MoCl(CO)3⁻ + CO⁺ ion-pair channel of gas-phase MoCl(CO)4 under electron impact
functional: ωB97M-V//ωB97X-D3(BJ)
remark: not checked against measurements
thermochemical reaction threshold ΔE(0 K): 11.95 eV

gas-phase DEA channel Ga(CF3)2 + e⁻ → Ga(CF3)⁻ + CF3
functional: B2GP-PLYP-D3(BJ)//ωB97X-D3(BJ)
remark: not checked against measurements
thermochemical reaction threshold ΔE(0 K): 0.50 eV

the gas-phase ion-pair formation e⁻ + MgCl(SH) → MgCl⁺ + SH⁻ + e⁻
functional: PBE0-D3(BJ)//ωB97X-D3(BJ)
remark: not checked against measurements
thermochemical reaction threshold ΔE(0 K): 9.05 eV

gas-phase ion-pair dissociation e⁻ + SnCl(NH2)2 → Sn(NH2)2⁺ + Cl⁻ + e⁻
functional: r2SCAN-D4//ωB97X-D3(BJ)
remark: not checked against measurements
thermochemical reaction threshold ΔE(0 K): 7.02 eV

gas-phase ion-pair formation e⁻ + Al2Me6 → AlMe3⁺ + AlMe3⁻ + e⁻
functional: ωB97M-V//ωB97X-D3(BJ)
remark: not checked against measurements
thermochemical reaction threshold ΔE(0 K): 9.94 eV

dissociative electron attachment to gas-phase LaF3 yielding LaF2⁻ + F
functional: PBE0-D3(BJ)//ωB97X-D3(BJ)
remark: not checked against measurements
thermochemical reaction threshold ΔE(0 K): 5.67 eV

the gas-phase dissociative ionization e⁻ + GaEt2Cl → GaEt2⁺ + Cl + 2 e⁻
functional: PBE0-D3(BJ)//ωB97X-D3(BJ)
remark: not checked against measurements
thermochemical reaction threshold ΔE(0 K): 10.42 eV

the gas-phase dissociative electron attachment e⁻ + SiHFI → SiFI⁻ + H
functional: CCSD(T)//ωB97X-D3(BJ)
remark: not checked against measurements
thermochemical reaction threshold ΔE(0 K): 0.79 eV

ZrHF + H⁻ channel of DEA to gaseous ZrH2F
functional: r2SCAN-D4//ωB97X-D3(BJ)
remark: not checked against measurements
thermochemical reaction threshold ΔE(0 K): 2.37 eV

gas-phase ion-pair formation e⁻ + GeMeCl → GeMe⁺ + Cl⁻ + e⁻
functional: r2SCAN-D4//ωB97X-D3(BJ)
remark: not checked against measurements
thermochemical reaction threshold ΔE(0 K): 7.74 eV

dissociative ionization of gas-phase IrCl2 by electron impact to give IrCl⁺ + Cl + 2e⁻
functional: B2GP-PLYP-D3(BJ)//ωB97X-D3(BJ)
remark: not checked against measurements
thermochemical reaction threshold ΔE(0 K): 13.00 eV

gas-phase dissociative electron attachment e⁻ + InMe(hfac) → In(hfac)⁻ + CH3, hfac: hexafluoroacetylacetonato
functional: PBE0-D3(BJ)//ωB97X-D3(BJ)
remark: not checked against measurements
thermochemical reaction threshold ΔE(0 K): -0.94 eV

the gas-phase dissociative electron attachment e⁻ + Si(CF3)F → SiF + CF3⁻
functional: ωB97M-V//ωB97X-D3(BJ)
remark: not checked against measurements
thermochemical reaction threshold ΔE(0 K): 1.29 eV

gas-phase dissociative ionization e⁻ + Hdmpd → CH3C(CH)CH3⁺ (rearranged) + CH3CCH2 + 2 e⁻, parent molecule: 2,4-dimethyl-1,3-pentadiene
functional: CCSD(T)//ωB97X-D3(BJ)
thermochemical reaction threshold ΔE(0 K): 11.91 eV

gas-phase ion-pair dissociation e⁻ + RuH(CO)3 → Ru(CO)3⁺ + H⁻ + e⁻
functional: PBE0-D3(BJ)//ωB97X-D3(BJ)
remark: not checked against measurements
thermochemical reaction threshold ΔE(0 K): 9.47 eV

B(OH)2 + Cl⁻ channel of DEA to gaseous BCl(OH)2
functional: r2SCAN-D4//ωB97X-D3(BJ)
remark: not checked against measurements
thermochemical reaction threshold ΔE(0 K): 1.53 eV